Relaxed structures from a DFT study of a free-standing (111) film of 6 cation layers cut from monoclinic (P21/c) ZrO2; bare, doped with 1 Sr for Zr and 1 O vacancy per 49 Å² cell

They can include metastable forms, forms that only their symmetry keeps from distorting, and reference structures, such as a clean host or a free molecule. Many lattices were held, and may come from another functional. Learned potentials proposed many of the starting structures, and made any amorphous part.

A film (47 O, 1 Sr and 23 Zr atoms), relaxed in r2SCAN+rVV10:
71
Lattice="7.3283 0 0 -3.1496 6.743 0 0 0 30.4" pbc="T T F"
O -1.164 6.083 7.02
O 1.763 5.401 7.286
O -0.328 1.2 7.357
O 3.48 2.044 7.538
Zr 5.24 0.639 8.026
Zr 1.65 1.041 7.97
Zr -0.14 4.844 8.218
Zr 3.193 4.094 8.288
O 1.281 3.213 8.632
O 5.26 4.096 8.674
O 0.14 6.638 9.147
O 3.114 5.951 9.296
O 5.508 1.61 9.813
O 1.117 0.954 10.021
O 3.28 3.388 10.239
O -0.158 4.392 10.426
Zr 5.302 3.401 10.756
Zr 1.363 2.932 10.873
Zr 6.56 0.202 11.042
Zr -0.485 6.496 11.16
O -2.384 5.507 11.489
O 1.507 6.546 11.684
O -0.466 2.197 11.88
O 2.379 1.502 12.157
O 1.847 3.966 12.593
O 4.703 3.247 12.84
O -0.417 5.598 13.118
O 3.48 6.682 13.281
Zr -2.34 5.222 13.721
Zr 1.573 5.697 13.656
Zr 6.254 2.042 13.939
Zr 2.834 2.529 13.885
O 4.353 1.07 14.322
O 0.906 2.168 14.504
O 3.117 4.496 14.743
O -1.388 3.767 15.012
O -1.88 6.275 15.428
O 0.971 5.567 15.719
O 6.324 1.153 15.927
O 2.897 2.241 16.11
Zr 0.969 1.289 16.485
Zr 4.425 0.789 16.569
Zr -0.908 4.814 16.704
Zr 2.507 4.351 16.814
O 0.603 3.385 17.152
O 4.503 4.47 17.363
O 2.531 0.072 17.54
O 2.222 6.067 17.899
O 4.861 1.804 18.303
O 0.386 1.13 18.547
O 2.583 3.399 18.756
O -0.841 4.562 18.979
Zr 4.56 3.563 19.313
Zr 0.681 3.097 19.489
Zr -1.21 6.68 19.505
Zr 5.737 0.373 19.667
O 4.282 5.684 20.09
O 0.673 6.727 20.215
O 6.092 2.388 20.421
O 1.59 1.456 20.824
O 1.155 4.028 21.15
O 3.861 3.374 21.282
O 5.947 0.242 21.88
Zr 3.911 5.22 22.187
Zr 5.617 2.356 22.453
Zr 2.017 2.643 22.493
Sr 0.581 5.892 22.674
O -1.64 4.607 22.793
O 3.802 1.654 23.184
O 0.16 2.277 23.235
O 2.528 4.47 23.38

A film (47 O, 1 Sr and 23 Zr atoms), relaxed in r2SCAN+rVV10:
71
Lattice="7.3283 0 0 -3.1496 6.743 0 0 0 30.5" pbc="T T F"
O -1.234 6.111 7.004
O -0.393 1.242 7.337
O 1.699 5.434 7.266
O 3.416 2.073 7.519
Zr 1.585 1.072 7.949
Zr 5.176 0.673 8.004
Zr -0.202 4.873 8.198
Zr 3.133 4.13 8.268
O 1.223 3.245 8.614
O 5.201 4.115 8.652
O 0.078 6.663 9.127
O 3.069 5.989 9.264
O 5.432 1.631 9.8
O 1.056 0.984 10.001
O 3.215 3.44 10.224
O -0.222 4.414 10.41
Zr 5.241 3.425 10.735
Zr 1.304 2.956 10.851
Zr 6.498 0.223 11.024
Zr -0.544 6.524 11.142
O -2.441 5.535 11.471
O 1.454 6.544 11.659
O -0.526 2.213 11.859
O 2.349 1.541 12.117
O 1.761 3.975 12.594
O 4.645 3.271 12.821
O -0.483 5.664 13.113
O 3.415 6.693 13.273
Zr 1.515 5.711 13.642
Zr -2.396 5.236 13.703
Zr 6.194 2.06 13.92
Zr 2.773 2.543 13.87
O 4.301 1.09 14.303
O 0.86 2.128 14.471
O 3.068 4.495 14.733
O -1.386 3.801 14.958
O -1.985 6.256 15.45
O 0.925 5.58 15.705
O 6.253 1.254 15.943
O 2.83 2.236 16.104
Zr 4.368 0.793 16.548
Zr 0.921 1.284 16.46
Zr -0.944 4.799 16.693
Zr 2.486 4.351 16.826
O 0.594 3.391 17.157
O 4.496 4.354 17.341
O 2.488 0.041 17.527
O 2.263 6.118 17.817
O 4.605 1.73 18.368
O 0.357 1.122 18.511
O 2.547 3.571 18.846
O -0.868 4.561 18.956
Zr 4.571 3.548 19.352
Zr 0.648 3.094 19.495
Zr -1.206 6.671 19.499
Zr 5.785 0.409 19.583
O 4.33 5.724 20.041
O 6.106 2.332 20.259
O 0.689 6.526 20.282
O 1.678 1.552 20.688
O 0.889 3.958 21.298
O 4.012 3.533 21.405
O 5.907 0.09 21.707
Zr 4.105 5.387 22.152
Zr 0.816 5.916 22.281
Zr 2.152 2.551 22.485
O -1.234 5.41 22.507
Sr 5.892 2.359 22.683
O 3.626 1.082 22.94
O 2.448 4.723 23.225
O 0.712 1.935 23.496

A film (47 O, 1 Sr and 23 Zr atoms), relaxed in r2SCAN+rVV10:
71
Lattice="7.3283 0 0 -3.1496 6.743 0 0 0 30.3" pbc="T T F"
O -1.182 6.103 6.986
O 1.749 5.425 7.249
O -0.342 1.233 7.319
O 3.466 2.065 7.503
Zr 1.636 1.064 7.931
Zr 5.228 0.663 7.986
Zr -0.154 4.863 8.181
Zr 3.182 4.121 8.253
O 1.272 3.237 8.597
O 5.251 4.108 8.635
O 0.128 6.655 9.108
O 3.119 5.981 9.246
O 5.484 1.624 9.783
O 1.107 0.976 9.983
O 3.265 3.432 10.208
O -0.173 4.407 10.394
Zr 5.291 3.415 10.719
Zr 1.353 2.949 10.836
Zr 6.548 0.218 11.006
Zr -0.494 6.517 11.12
O -2.391 5.527 11.451
O 1.503 6.535 11.638
O -0.473 2.204 11.846
O 2.399 1.531 12.1
O 1.804 3.963 12.578
O 4.694 3.263 12.799
O -0.435 5.667 13.094
O 3.466 6.686 13.25
Zr 1.564 5.705 13.618
Zr -2.348 5.231 13.672
Zr 6.261 2.052 13.915
Zr 2.833 2.527 13.85
O 4.37 1.085 14.293
O 0.922 2.117 14.473
O 3.115 4.486 14.701
O -1.341 3.805 14.925
O -1.946 6.266 15.426
O 0.971 5.577 15.677
O 6.327 1.241 15.935
O 2.887 2.219 16.081
Zr 4.437 0.772 16.545
Zr 0.99 1.285 16.477
Zr -0.936 4.822 16.655
Zr 2.513 4.34 16.766
O 0.588 3.396 17.094
O 4.511 4.342 17.291
O 2.533 0.043 17.517
O 2.365 6.084 17.786
O 4.804 1.73 18.326
O 0.514 1.188 18.665
O 2.539 3.403 18.736
O -0.892 4.543 18.93
Zr 4.513 3.506 19.292
Zr 0.592 3.174 19.393
Zr 5.793 0.329 19.644
Zr -1.162 6.602 19.563
O 4.286 5.61 20.015
O 0.806 6.42 20.075
O 6.102 2.353 20.383
O 3.832 3.315 21.24
O 1.116 3.714 21.167
O 1.846 0.824 21.301
O 6 0.185 21.813
Zr 3.976 5.17 22.15
Zr 5.747 2.321 22.473
Zr 2.107 2.51 22.551
Sr 0.603 5.883 22.569
O -1.578 4.485 22.738
O 3.972 1.65 23.239
O 0.241 2.173 23.314
O 2.579 4.432 23.314

A film (47 O, 1 Sr and 23 Zr atoms), relaxed in r2SCAN+rVV10:
71
Lattice="7.3283 0 0 -3.1496 6.743 0 0 0 30.7" pbc="T T F"
O -1.229 6.116 7.023
O 1.711 5.445 7.281
O -0.382 1.264 7.353
O 3.426 2.08 7.54
Zr 5.191 0.682 8.019
Zr 1.595 1.08 7.965
Zr -0.191 4.879 8.213
Zr 3.147 4.143 8.288
O 1.24 3.256 8.633
O 5.219 4.111 8.667
O 0.093 6.667 9.141
O 3.101 6.008 9.266
O 5.435 1.631 9.824
O 1.072 0.994 10.017
O 3.228 3.478 10.248
O -0.209 4.417 10.431
Zr 5.26 3.425 10.749
Zr 1.322 2.962 10.866
Zr 6.516 0.228 11.042
Zr -0.523 6.532 11.156
O -2.416 5.54 11.485
O 1.478 6.516 11.663
O -0.503 2.206 11.882
O 2.414 1.567 12.099
O 1.735 3.958 12.637
O 4.672 3.268 12.837
O -0.471 5.739 13.151
O 3.426 6.682 13.289
Zr -2.371 5.221 13.703
Zr 1.539 5.711 13.659
Zr 2.806 2.53 13.876
Zr 6.228 2.056 13.963
O 4.336 1.099 14.343
O 0.917 2.026 14.476
O 3.104 4.464 14.727
O -1.28 3.83 14.936
O -2.093 6.186 15.493
O 1.013 5.591 15.727
O 6.272 1.315 16.008
O 2.868 2.253 16.141
Zr 0.98 1.229 16.456
Zr 4.379 0.796 16.611
Zr -0.94 4.816 16.73
Zr 2.538 4.355 16.803
O 0.652 3.395 17.131
O 2.533 0.001 17.421
O 4.529 4.286 17.378
O 2.36 6.145 17.831
O 0.36 1.186 18.526
O 4.58 1.66 18.574
O 2.541 3.647 18.858
O -0.858 4.387 19.005
Zr 0.645 3.026 19.305
Zr 4.553 3.533 19.429
Zr 5.989 0.305 19.579
Sr 2.248 0.003 19.813
O 4.211 5.672 20.299
O 6.25 2.219 20.554
O 1.301 6.23 20.67
O 1.694 2.164 20.85
O 4.141 3.365 21.461
O -1.012 6.019 22.28
Zr 4.354 5.276 22.432
Zr 1.02 6.124 22.609
O 6.195 0.2 22.711
Zr 5.796 2.307 22.671
Zr 2.252 2.55 22.658
O 2.262 4.537 23.007
O 3.874 1.323 23.23
O 0.38 2.464 23.281
O 5.154 3.933 23.677

A film (47 O, 1 Sr and 23 Zr atoms), relaxed in r2SCAN+rVV10:
71
Lattice="7.3283 0 0 -3.1496 6.743 0 0 0 30.8" pbc="T T F"
O -1.301 6.084 7.022
O 1.645 5.415 7.28
O -0.449 1.244 7.351
O 3.356 2.05 7.541
Zr 5.126 0.652 8.019
Zr 1.527 1.049 7.962
Zr -0.26 4.846 8.21
Zr 3.081 4.114 8.285
O 1.175 3.228 8.633
O 5.154 4.073 8.664
O 0.026 6.633 9.136
O 3.05 5.986 9.253
O 5.357 1.597 9.83
O 1.008 0.967 10.016
O 3.159 3.471 10.252
O -0.279 4.384 10.432
Zr 5.192 3.395 10.749
Zr 1.257 2.933 10.864
Zr 6.452 0.194 11.039
Zr -0.588 6.504 11.151
O -2.473 5.513 11.485
O 1.419 6.454 11.65
O -0.567 2.167 11.881
O 2.378 1.548 12.076
O 1.64 3.91 12.653
O 4.61 3.246 12.837
O -0.54 5.76 13.165
O 3.359 6.641 13.287
Zr 4.901 5.195 13.706
Zr 1.477 5.675 13.652
Zr 2.749 2.485 13.872
Zr 6.177 2.025 13.964
O 4.298 1.069 14.334
O 0.868 1.942 14.47
O 3.037 4.417 14.722
O -1.289 3.819 14.896
O -2.211 6.132 15.53
O 0.969 5.572 15.733
O 6.215 1.325 16.036
O 2.814 2.197 16.121
Zr 0.928 1.209 16.475
Zr 4.34 0.749 16.614
Zr -0.986 4.794 16.706
Zr 2.494 4.302 16.79
O 0.606 3.373 17.09
O 4.501 4.1 17.321
O -0.682 6.722 17.4
O 2.396 6.077 17.839
O 0.37 1.213 18.607
O 4.472 1.504 18.598
O 2.49 3.48 18.844
O -0.874 4.458 18.916
Zr 0.56 3.111 19.321
Zr 4.521 3.477 19.346
Zr 5.987 0.312 19.601
Sr 2.341 0.089 19.789
O 4.326 5.56 20.121
O 6.049 2.325 20.378
O 1.348 6.089 20.652
O 1.09 2.584 21.244
O 3.736 3.329 21.313
O 6.494 0.295 22.05
Zr 4.239 5.123 22.131
O 2.572 0.393 22.314
Zr -0.783 2.41 22.533
Zr 1.351 6.457 22.609
Zr 2.458 2.38 22.737
O -1.332 4.353 22.678
O 2.495 4.75 23.18
O 4.642 1.652 23.294
O 0.748 2.314 23.778

A film (47 O, 1 Sr and 23 Zr atoms), relaxed in r2SCAN+rVV10:
71
Lattice="7.3283 0 0 -3.1496 6.743 0 0 0 30.5" pbc="T T F"
O -1.08 6.114 7.009
O -0.254 1.203 7.346
O 1.834 5.421 7.259
O 3.555 2.067 7.506
Zr 5.301 0.668 7.999
Zr 1.722 1.064 7.966
Zr 3.259 4.108 8.245
Zr -0.055 4.875 8.206
O 1.356 3.231 8.604
O 5.332 4.123 8.641
O 0.216 6.667 9.144
O 3.16 5.953 9.285
O 5.566 1.62 9.775
O 1.195 0.977 10.018
O 3.355 3.397 10.196
O -0.069 4.422 10.398
Zr 5.371 3.437 10.699
Zr 1.462 2.961 10.871
Zr 6.626 0.198 11.008
Zr -0.41 6.517 11.17
O -2.32 5.529 11.467
O 1.578 6.632 11.742
O -0.412 2.232 11.775
O 2.454 1.515 12.179
O 1.944 4.004 12.58
O 4.741 3.244 12.788
O -0.343 5.534 13.09
O 3.558 6.723 13.314
Zr 6.279 2.102 13.734
Zr -2.293 5.206 13.748
Zr 1.615 5.723 13.707
Zr 2.801 2.557 13.952
O 0.853 2.217 14.352
O 4.564 1.087 14.539
O 3.135 4.539 14.741
O -1.395 3.579 15.096
O -1.728 6.141 15.364
O 0.941 5.542 15.747
O 2.852 2.346 16.115
Sr 0.551 1.181 16.575
Zr 4.077 0.779 16.692
Zr 2.47 4.392 16.845
Zr -0.963 4.781 16.764
O 0.587 3.513 17.338
O 4.48 4.439 17.38
O 2.594 6.43 17.528
O -0.602 6.727 17.71
O 4.779 1.852 18.301
O 0.41 1.205 18.903
O 2.521 3.866 18.897
O -0.934 4.562 19.101
Zr 4.541 3.618 19.38
Zr 0.68 3.186 19.528
Zr 5.901 0.425 19.601
Zr -1.217 6.702 19.822
O 4.249 5.707 20.108
O 0.865 6.56 20.202
O 6.045 2.353 20.48
O 1.98 1.844 20.673
O 0.849 4.083 21.349
O 3.982 3.499 21.41
O 5.967 0.132 21.866
O -1.158 6.101 21.862
Zr 0.943 5.995 22.218
Zr 4.264 5.269 22.333
Zr 2.039 2.694 22.511
Zr 5.637 2.31 22.552
O 3.824 1.311 22.991
O 0.287 2.046 23.15
O 2.368 4.699 23.236
O 5.347 4.034 23.491

A film (47 O, 1 Sr and 23 Zr atoms), relaxed in r2SCAN+rVV10:
71
Lattice="7.3283 0 0 -3.1496 6.743 0 0 0 30.5" pbc="T T F"
O -1.221 6.075 6.992
O 1.714 5.393 7.225
O -0.372 1.216 7.304
O 3.439 2.041 7.476
Zr 5.187 0.645 7.946
Zr 1.6 1.042 7.933
Zr 3.156 4.081 8.239
Zr -0.166 4.847 8.175
O 1.26 3.213 8.599
O 5.233 4.077 8.641
O 0.109 6.637 9.103
O 3.082 5.957 9.21
O 5.429 1.602 9.737
O 1.087 0.95 9.973
O 3.263 3.389 10.196
O -0.187 4.394 10.371
Zr 5.287 3.411 10.689
Zr 6.482 0.2 10.946
Zr 1.349 2.927 10.865
Zr -0.52 6.488 11.121
O -2.464 5.516 11.419
O 1.461 6.533 11.659
O -0.537 2.194 11.754
O 2.359 1.483 12.127
O 1.893 3.977 12.538
O 4.775 3.299 12.991
O -0.485 5.439 13.045
O 3.4 6.727 13.283
Zr 4.835 5.282 13.645
Zr 1.439 5.663 13.683
Zr 6.168 1.956 13.843
Zr 2.739 2.52 13.933
O 4.244 0.969 14.239
O 0.787 2.199 14.313
O 3.077 4.524 14.704
O -1.777 5.783 15.368
O 5.876 2.171 15.825
O 0.984 5.588 15.769
O 2.899 2.331 16.08
Zr 4.348 0.92 16.604
Sr 0.693 1.15 16.57
Zr 2.589 4.41 16.872
Zr -0.797 4.854 16.969
O 0.719 3.535 17.36
O 4.608 4.338 17.393
O 2.704 6.407 17.558
O -0.48 6.718 17.724
O 4.726 1.772 18.455
O 0.499 1.209 18.916
O 2.621 3.879 18.928
O -0.83 4.544 19.139
Zr 4.624 3.581 19.421
Zr 5.978 0.413 19.63
Zr 0.797 3.167 19.568
Zr -1.109 6.714 19.844
O 4.365 5.702 20.128
O 0.963 6.49 20.245
O 6.153 2.342 20.516
O 2.089 1.838 20.699
O 4.073 3.488 21.444
O 0.935 4.045 21.4
O 6.06 0.111 21.89
O -1.061 6.103 21.893
Zr 1.037 5.969 22.253
Zr 4.369 5.264 22.351
Zr 5.745 2.295 22.585
Zr 2.143 2.677 22.557
O 3.929 1.299 23.023
O 0.393 2.014 23.19
O 2.47 4.678 23.27
O -1.867 4.026 23.508

A film (47 O, 1 Sr and 23 Zr atoms), relaxed in r2SCAN+rVV10:
71
Lattice="7.3283 0 0 -3.1496 6.743 0 0 0 30.6" pbc="T T F"
O -1.169 6.054 7.024
O -0.315 1.194 7.379
O 1.803 5.403 7.355
O 3.498 2.062 7.569
Zr 1.664 1.048 7.96
Zr 5.284 0.626 8.105
Zr -0.145 4.816 8.22
Zr 3.2 4.081 8.369
O 1.272 3.209 8.657
O 5.27 4.128 8.779
O 0.136 6.656 9.083
O 3.131 5.926 9.416
O 5.552 1.62 9.878
O 1.113 0.933 10.023
O 3.29 3.282 10.291
O -0.151 4.419 10.496
Zr 5.287 3.401 10.878
Zr 1.335 2.903 10.958
Zr -0.514 6.534 11.008
Zr 6.471 0.208 11.19
O 1.389 6.564 11.607
O -2.233 5.51 11.766
O -0.512 2.23 11.954
O 2.288 1.27 12.334
O 1.915 3.81 12.577
O 4.623 3.222 12.945
O 6.55 0.038 13.356
Sr 1.093 5.6 13.816
Zr 4.628 5.208 13.911
Zr 2.719 2.462 13.985
Zr 6.164 2.08 14.072
O 4.281 1.209 14.571
O 0.84 2.144 14.636
O -1.055 4.123 14.748
O 3.078 4.408 14.9
O -2.007 6.309 15.526
O 6.217 1.527 16.132
O 0.945 5.653 16.124
O 2.758 2.24 16.343
Zr 0.901 1.316 16.657
Zr 4.372 0.862 16.757
Zr -0.921 4.874 16.829
Zr 2.478 4.399 16.988
O 0.581 3.419 17.325
O 4.538 4.272 17.371
O 2.409 0.041 17.743
O 2.522 6.245 17.917
O 4.656 1.767 18.583
O 0.371 1.211 18.752
O 2.543 3.722 18.977
O -0.888 4.56 19.105
Zr 4.574 3.591 19.446
Zr 0.669 3.159 19.582
Zr 5.88 0.41 19.741
Zr -1.207 6.689 19.852
O 4.28 5.707 20.176
O 0.836 6.541 20.329
O 6.124 2.374 20.584
O 1.82 1.758 20.759
O 0.894 4.068 21.39
O 3.97 3.456 21.46
O -1.165 6.028 21.946
O 5.958 0.104 21.967
Zr 0.911 5.954 22.313
Zr 4.256 5.236 22.394
Zr 5.622 2.286 22.641
Zr 2.019 2.669 22.589
O 3.792 1.29 23.057
O 0.269 2.059 23.253
O 2.355 4.655 23.318
O 5.305 3.996 23.576
